Calculated properties

SevenNet-0 (machine-learned potential) predicts that Si substituting for C in Hf3NbCN2 (I4mm) (1 in 5) has an energy of substitution of 3.05 eV. DFT-r2SCAN predicts that the (112̄0) hexagonal TiZnGa surface (P6₃/mmc) (6.3 Å film) has a surface formation energy of 1.61 J/m2.